{"compound": "MnCo3Al4", "space_group": "P4/mmm", "method": "SOGGA", "density of states within about 0.4 eV of the Fermi level [states/eV per atom]": 0.524, "spin polarisation near the Fermi level [%]": -16.96, "largest spin moment on one atom [μB]": 1.953}
{"compound": "tetragonal AlGeY", "space_group": "#139", "system": "neutral Ge-on-Al antisite defect (GeAl), cell size N_atoms = 30", "method": "r2SCAN meta-GGA", "density of states within about 0.4 eV of the Fermi level [states/eV per atom]": 0.388}
{"compound": "cubic AuBiNi", "space_group": "#216", "system": "neutral Au-on-Bi antisite defect (AuBi), cell size N_atoms = 24", "method": "r2SCAN meta-GGA", "density of states within about 0.4 eV of the Fermi level [states/eV per atom]": 0.583}
{"compound": "monoclinic Ag2Au5Zn5", "space_group": "#12", "system": "Pd on the Au site (PdAu) (next to 4 Ag, 2 Au and 6 Zn), 1-in-15 replacement", "method": "DFT (PBEsol)", "remark": "doubtful", "density of states within about 0.4 eV of the Fermi level [states/eV per atom]": 0.289}